Computed values

DFT (PBEsol) run on tetragonal scheelite BiVO4, (0 0 1) surface, 11.6 Å thick film finished: valence band maximum below the vacuum level = 7.18 eV
DFT (PBEsol) run on Ge, (1 1 0) surface, 10.1-Å-thick slab passivated with hydrogen finished: valence band maximum below the vacuum level = 4.34 eV
rev-vdW-DF2 run on Ga2 In1 N3 (Imm2), (0 1 0) surface, 15.0 Å thick film finished: valence band maximum below the vacuum level = 6.06 eV
HSE06@PBE run on Bi1 F6 Na1 (Fm-3m), (0 0 1) surface, 13.0 Å thick film finished: valence band maximum below the vacuum level = 11.79 eV
DFT (PBEsol) run on Ga2 Se1 Te1, 2D sheet (remark: doubtful) finished: valence band maximum below the vacuum level = 5.10 eV
DFT (PBEsol) run on As2 Ga1 In4 Sb3 (R3m), (11-20) surface, 8.9 Å thick film finished: valence band maximum below the vacuum level = 4.70 eV
DFT (PBEsol) run on rock-salt RbBr (Fm-3m), (1 1 0) surface, 9.7 Å thick film finished: valence band maximum below the vacuum level = 5.52 eV
optB88-vdW run on Mo1 Se1 Te1 (P-3m1), 2D sheet, 2L finished: valence band maximum below the vacuum level = 5.67 eV
HSE06@PBE run on Cl2 Cs1 I1 (R-3m), (11-20) surface, 12.0 Å thick film finished: valence band maximum below the vacuum level = 6.46 eV
r2SCAN meta-GGA run on Al1 As2 Ga1 (Pmn21), (1 0 0) surface, 12.2 Å thick film finished: valence band maximum below the vacuum level = 5.40 eV
PBE0@PBE run on Mg1 O1, (0 0 1) surface, 12.6 Å thick film finished: valence band maximum below the vacuum level = 6.89 eV [measured: Mg1 O1 (Fm-3m): ionisation energy = 9.1 eV (UPS)]
DFT-LDA run on Ruddlesden–Popper KLaTiO4, (1 0 0) surface, 5.7 Å thick film finished: valence band maximum below the vacuum level = 4.56 eV
HSE06@PBE run on Mg1 N2 Si1 (R3m), (11-20) surface, 9.3 Å thick film finished: valence band maximum below the vacuum level = 5.68 eV
vdW-DF run on MgCd4Se2Te3 (I-4m2), (100) surface, 6.7 Å film finished: valence band maximum below the vacuum level = 5.18 eV
PBE+D3(BJ) run on Ga1 In1 Se1 Te1 (Cm), 2D sheet, 2L (remark: doubtful) finished: valence band maximum below the vacuum level = 5.08 eV
DFT (PBE) run on GaAlN2 (P3m1), (11-20) surface, 4.8 Å film finished: valence band maximum below the vacuum level = 5.44 eV